Computed values

* the transition state in the aqueous oxidation of the Si-Si bond of SiF2-Si on an edge of a ten-atom cage cut from silicon and capped with H, as on a (100) face (a cluster model of silicon) by ClO⁻, 3 further explicit waters, etchant at 1 mol/L, one-step oxidation; at this point: 2 Si-O bonds form, Si-Si breaks and O-Cl breaks: B3LYP-D4/C-PCM Si-Si distance (bond to the leaving group) 2.356 Å, magnitude of the imaginary frequency 146 cm-1, Si-O distance (forming bond) 2.408 Å, angle between the forming bond and the bond to the leaving group 77 degrees
* reaction Si₃H₈* → SiH₃SiH₂* + SiH₃* on Co/Si-terminated CoSi(100) precovered with 3.4 CO per nm², cell cross-section 1.17 nm^2: harmonic transition-state theory on RPBE//rev-vdW-DF2 (remark: the barrier may be too low, as DFT didn't follow the whole path) log10 of the backward rate constant in s⁻¹ (300 °C, per site at unit coverages) -4.2, log10 of the reaction probability per collision from the gas (300 °C, if the layer doesn't block it) -3.1
* reaction HCOOH* → HCO* + OH* on Rh(111) precovered with 1.9 (MeCp) per nm², cell cross-section 1.57 nm^2: rev-vdW-DF2 (remark: not checked against measurements) reaction energy (each species adsorbed separately) -0.20 eV
* hydroxyl-terminated hexagonal La₂O₃(0001) with a surface OH density of 10.0 nm⁻², band of the O-H stretch of weakly hydrogen-bonded OH bonded to Hf and two La (one mode per cell) at the reacting site before the step O-H* + O-HfCl3* → (O)2HfCl2* + HCl (earlier: HfCl4 binds at O-H and loses Cl as HCl), supercell cross-section 1.2 nm²: rev-vdW-DF2 (remark: not checked against measurements; one of several forms of this termination) infrared intensity (per cell, field normal to the surface) 6.8 km/mol
* non-crystalline In–Ga–Zn oxide with [In]:[Ga]:[Zn] = 2:1:3, O atom (bonded to 3 In and 1 Ga; 3.42 Å from the defect) at an O vacancy (charge +2; the missing O was bonded to 2 In and 1 Zn; nearest metals Zn at 2.4 Å, Zn at 2.6 Å, In at 2.7 Å, In at 3.0 Å and In at 3.1 Å): HSE06 on r²SCAN geometries (remark: such values missed their lab check; a learned potential made the glass) quadrupole coupling C_Q of ¹⁷O -3.79 MHz
* Me-amd → CH₃NC(CH₃)NCH₂ + H step on Co(0001), with all species adsorbed, Me-amd: N,N'-dimethylacetamidinate: harmonic transition-state theory on RPBE//rev-vdW-DF2 log10 of the forward rate constant in s⁻¹ (200 °C) 6.4, log10 of the forward rate constant in s⁻¹ (300 °C) 7.5, log10 of the forward rate constant in s⁻¹ (400 °C) 8.4, log10 of the backward rate constant in s⁻¹ (300 °C, per site at unit coverages) 7.0
* amorphous GaZnO_x (Ga/Zn = 1/2), O atom (bonded to 2 Ga and 1 Zn; 3.86 Å from the defect) at interstitial H (charge -1; as H on metal; nearest metals Zn at 1.7 Å, Zn at 1.8 Å, Zn at 1.9 Å, Zn at 2.6 Å and Zn at 3.3 Å): HSE06 on r²SCAN geometries (remark: such values missed their lab check; a learned potential made the glass; usually not the lowest form at this charge) quadrupole coupling C_Q of ¹⁷O 4.84 MHz
* amorphous GaZnO_x (Ga/Zn = 1/1), Ga atom (bonded to 5 O; 3.24 Å from the defect) at an O vacancy (charge 0; the missing O was bonded to 1 Ga and 3 Zn; nearest metals Zn at 1.6 Å, Zn at 1.6 Å, Zn at 1.9 Å, Ga at 2.2 Å and Ga at 3.2 Å): LAK on r²SCAN geometries (remark: such values missed their lab check; a learned potential made the glass) quadrupole coupling C_Q of ⁷¹Ga -23.6 MHz
* GeSi3 in P-4m2, cerium atom occupying a germanium lattice site, ordered alloy: r²SCAN with HSE06 band edges (remark: a charge may not be stable; this method missed its lab check on levels) zero phonon line (hole capture at charge 0) 0.47 eV, relaxation energy (hole capture at charge 0) 0.19 eV, mean phonon energy (hole capture at charge 0) 19 meV, lower bound on the Huang Rhys factor (hole capture at charge 0) 9.9, classical barrier to nonradiative capture (hole capture at charge 0) 0.10 eV, emission width at 300 K (hole capture at charge 0) 0.24 eV
* COOH* on hfac-precovered Ir(211) (1.6 hfac/nm²), 1.82 nm² cell, hfac: hexafluoroacetylacetonate: optB88-vdW//rev-vdW-DF2 (remark: the same calculation in rev-vdW-DF2 missed its lab check on clean surfaces; the clean surface's cell may differ in width) change in adsorption energy from the clean surface (positive if weaker) -0.17 eV
* the reaction cyclo[C(O)CCHCH2CHCCH2CH2]* → CCHCH2CHCCH2CH2CO* on Pt(111): harmonic transition-state theory on RPBE//rev-vdW-DF2 log10 of the forward rate constant in s⁻¹ (200 °C) 3.0, log10 of the forward rate constant in s⁻¹ (300 °C) 4.8, log10 of the forward rate constant in s⁻¹ (400 °C) 6.1, log10 of the backward rate constant in s⁻¹ (300 °C) -3.8
* α-cristobalite SiO2(101) with 4.9 single silanols per nm², reaction O-Zr(MeCp)2(OMe)* + NH3 → O-Zr(MeCp)2(NH2)* + MeOH (co-reactant's ligand exchange; following O-H* + Zr(MeCp)2Me(OMe) → O-Zr(MeCp)2(OMe)* + CH4; the grafted Zr is bonded to one O of the surface), 1.63 nm² cell: rev-vdW-DF2//r²SCAN+rVV10 (remark: not checked against measurements) adsorption energy before reaction (negative if bound) -0.54 eV, reaction energy (from the separated reactants to the separated products) 0.74 eV, reaction energy (from the separated reactants to the adsorbed products, before desorption) -0.10 eV, desorption energy of the gaseous product 0.84 eV